compound, space group, system, theory, remark, surface energy [J/m²]
scheelite-type calcium selenate, -, (112) slab, r2SCAN, -, 0.6
TlNdTe2, R-3m, (10-14) surface, r²SCAN+rVV10, -, 0.4
orthorhombic Sc5Ge4, Cmce, (201) slab, r2SCAN, -, 1.4
monoclinic Sn2Zn2As3N, C2, (201) slab, r2SCAN, -, 0.7
pyrochlore samarium zirconate, -, (111) slab, r2SCAN, may be polar, 1.7
monoclinic As2Te2S, C2/m, (40-1) slab, r²SCAN+rVV10, -, 0.3
hexagonal PdEr2Si3, P6/mmm, (11-21) slab, r2SCAN, -, 1.4
rhombohedral Ag24S8ClF7, R3, (01-12) slab, r2SCAN, perhaps lowered by a distortion, 0.3
tetragonal Ni2MgLa2, P4/mbm, "(101) slab, without spin polarization", r2SCAN, -, 1.0
ZnTi2C MAX phase, -, (0001) slab, LDA, -, 1.9
rhombohedral Fe4MnVSi2, R-3m, (01-15) slab, r2SCAN, -, 2.6
Sb7(PF6)F34, P-1, (1-11) surface, r²SCAN+rVV10, -, 0.1
triclinic Fe2Mn13, P-1, (01-1) slab, r2SCAN, -, 1.7
rhombohedral BiYO3, R3c, (11-23) slab, r2SCAN, perhaps lowered by a distortion, 0.9
Sc2Pd3Ga, P-3m1, (10-10) surface, r2SCAN, -, 1.4
orthorhombic Ga4Cu4Hf3, Immm, (010) slab, r2SCAN, -, 1.8
monoclinic ordered ZnSiSb0.5As1.5, C2, (210) slab, r²SCAN+rVV10, -, 0.9
tetragonal Cu2VTi, P4/nmm, (100) slab, r2SCAN, -, 2.2
Cu2InBS4, I-4, (110) surface, r2SCAN, -, 0.9
Zr2Se, Pnnm, (100) surface, r2SCAN, -, 1.2
tetragonal Al6TaHf, P4/mmm, (001) slab, r2SCAN, -, 2.1
tetragonal Rh2CaGe2, I4/mmm, (104) slab, LDA, -, 1.4
monoclinic BaAs2, Pc, (011) slab, r²SCAN+rVV10, may be polar, 0.7
tetragonal AlAu2BO4, I-4, (114) slab, r2SCAN, perhaps lowered by a distortion, 0.4